First-principles data

## ZnCd3Te4 (P3m1)
PET-OMAD-S+D3(BJ) (machine-learned potential) results
remark: without LO-TO splitting
ω<sub>max</sub>(Γ): 191 cm-1

## Pd<sub>2</sub>Cd<sub>5</sub>Cu (Cmmm), using the Pd<sub>2</sub>Cd<sub>5</sub>Au cell parameters
PET-OMat-S (machine-learned potential) results
remark: doubtful: it relaxed to a cell whose proportions differ from the given one's by over 8%; without LO-TO splitting
ω<sub>max</sub>(Γ): 164 cm-1

## IrRhZnGa (F-43m)
optB86b-vdW results
remark: without LO-TO splitting
ω<sub>max</sub>(Γ): 219 cm-1

## Pb<sub>2</sub>Sn<sub>2</sub>SeTe<sub>3</sub> (R3m), biaxial ε<sub>∥</sub> = +1%, (0001) plane
MACE-MPA-0 (machine-learned potential) results
remark: without LO-TO splitting
ω<sub>max</sub>(Γ): 148 cm-1

## MnCrB<sub>2</sub> (Amm2), using the WCrB<sub>2</sub> cell parameters
PET-OMat-S (machine-learned potential) results
remark: without LO-TO splitting
ω<sub>max</sub>(Γ): 711 cm-1

## TiS<sub>2</sub> (R3m), using the TiSe<sub>2</sub> cell parameters
rVV10 results
remark: without LO-TO splitting
ω<sub>max</sub>(Γ): 339 cm-1

## Mg<sub>4</sub>P<sub>6</sub>As<sub>12</sub>S (I-43m)
r²SCAN results
remark: without LO-TO splitting
ω<sub>max</sub>(Γ): 425 cm-1

## Al<sub>3</sub>BN<sub>4</sub> (P-43m), +1% biaxial strain in (110), no Poisson relaxation
r²SCAN+D4 results
remark: without LO-TO splitting
ω<sub>max</sub>(Γ): 778 cm-1

## KSc2NbO6 (C2/m)
r²SCAN results
remark: without LO-TO splitting
ω<sub>max</sub>(Γ): 803 cm-1

## LaAuSe2 (Pnnm)
PET-OMat-S (machine-learned potential) results
remark: without LO-TO splitting
ω<sub>max</sub>(Γ): 221 cm-1

## MgRuAs (P4/nmm)
MACE-MPA-0 (machine-learned potential) results
remark: without LO-TO splitting
ω<sub>max</sub>(Γ): 261 cm-1

## SrCa2S3 (P-3m1)
PET-OMAD-S (machine-learned potential) results
remark: without LO-TO splitting
ω<sub>max</sub>(Γ): 305 cm-1

## BaZrSb<sub>2</sub>O<sub>8</sub> (P-3m1)
r²SCAN+D3(BJ)-ATM results
remark: without LO-TO splitting
ω<sub>max</sub>(Γ): 930 cm-1

## Ge<sub>3</sub>Sn<sub>6</sub>C (R3m)
PET-OMAD-S (machine-learned potential) results
remark: without LO-TO splitting
ω<sub>max</sub>(Γ): 514 cm-1

## AgRh4Ti5 (P4/mmm)
PET-OMat-S (machine-learned potential) results
remark: without LO-TO splitting
ω<sub>max</sub>(Γ): 279 cm-1

## Ba2YK5S6 (C2/m)
GGA-PBEsol results
remark: without LO-TO splitting
ω<sub>max</sub>(Γ): 293 cm-1

## AlBN<sub>2</sub> (Pm), under uniaxial strain of +1% in the [100] direction
r²SCAN+rVV10 results
remark: without LO-TO splitting
ω<sub>max</sub>(Γ): 1423 cm-1

## HfPdCuIn (F-43m), biaxial ε<sub>∥</sub> = +3%, (110) plane
SevenNet-l3i5 (machine-learned potential) results
remark: without LO-TO splitting
ω<sub>max</sub>(Γ): 174 cm-1

## Sc<sub>3</sub>AlSi<sub>2</sub> (Immm), shear strain of +1.12% between the [100] and [010] directions
SevenNet-0 (machine-learned potential) results
remark: without LO-TO splitting
ω<sub>max</sub>(Γ): 316 cm-1

## YSc<sub>2</sub>GaN<sub>4</sub> (Pmm2)
r²SCAN results
remark: without LO-TO splitting
ω<sub>max</sub>(Γ): 639 cm-1

## Cd4SSe3 (Pmn21), at 6 GPa
GGA-PBEsol results
remark: without LO-TO splitting
ω<sub>max</sub>(Γ): 310 cm-1

## In<sub>5</sub>N<sub>4</sub> (R-3m)
r²SCAN+D3(BJ) results
remark: without LO-TO splitting
ω<sub>max</sub>(Γ): 540 cm-1

## BAl4As4Sb (Imm2)
PET-OMAD-S (machine-learned potential) results
remark: without LO-TO splitting
ω<sub>max</sub>(Γ): 548 cm-1

## SrEuIr<sub>4</sub>Ge<sub>4</sub> (Cmmm)
HSE results
remark: without LO-TO splitting
ω<sub>max</sub>(Γ): 254 cm-1

## Zr<sub>2</sub>PdAl<sub>3</sub> (R-3m)
r²SCAN results
remark: without LO-TO splitting
ω<sub>max</sub>(Γ): 453 cm-1

## Pd<sub>4</sub>Se (P-42<sub>1</sub>c)
r²SCAN results
remark: without LO-TO splitting
ω<sub>max</sub>(Γ): 218 cm-1

## CsYLuF<sub>7</sub> (Amm2), using the CsLuScF<sub>7</sub> cell parameters
r²SCAN results
remark: without LO-TO splitting
ω<sub>max</sub>(Γ): 558 cm-1

## In<sub>3</sub>GaP<sub>2</sub>As<sub>2</sub> (Amm2)
PET-MAD-S 1.6 (machine-learned potential) results
remark: without LO-TO splitting
ω<sub>max</sub>(Γ): 320 cm-1

## NaNCO (Cmcm)
r²SCAN results
remark: without LO-TO splitting
ω<sub>max</sub>(Γ): 2200 cm-1

## Fr<sub>2</sub>PdH<sub>6</sub> (Fm-3m), 4 GPa
GGA-PBEsol results
remark: without LO-TO splitting
ω<sub>max</sub>(Γ): 1981 cm-1

## PtGe<sub>2</sub> (Fm-3m)
GGA-PBEsol results
remark: without LO-TO splitting
ω<sub>max</sub>(Γ): 172 cm-1

## Li2TiCrS4 (P2/m)
HSE results
remark: without LO-TO splitting
ω<sub>max</sub>(Γ): 367 cm-1